Calculated properties

RPBE run on Ni at the Σ7 (111) twist grain boundary in fcc Cu, 0.86 solute atoms per nm² (remark: the same calculation in r2SCAN missed its lab check; the solute's site lies off the boundary plane) finished: segregation energy from its most stable site in bulk Cu (negative if bound) (most stable site) = 0.01 eV
r2SCAN meta-GGA run on S diffusion along the coincidence interface of Cu(111) with C-terminated 3C-SiC(-1-1-1), matched at 13:9 surface cells, rotated by 13.9°, SiC strained by -1.4% and -1.4% (remark: this method missed its lab check; an idealized interface) finished: segregation energy from its most stable site in bulk Cu (negative if bound) = -1.04 eV